Simulation summary

transition-state theory on optB88-vdW//r²SCAN+rVV10 run on amorphous HfO2 with 6.7 OH/nm², reaction O-H* + HfCpCl3 → O-HfCl3* + CpH (HfCpCl3 = trichloro(cyclopentadienyl)hafnium) at a full inhibitor layer of aniline (bound by aniline + OH* → C6H6N* + H2O; 4.2 per nm²), lateral cell area 1.19 nm², under 10 Pa of gas (remark: not checked against measurements; a surface atom is drawn up, over an unknown barrier; from a constrained structure, not a true saddle; one patch of a glass that a learned potential made; the inhibitors move aside, over an unknown barrier; with estimated vibrations) finished: common logarithm of the forward reaction rate coefficient (per second, from the adsorbed state) at 250 °C = -22.0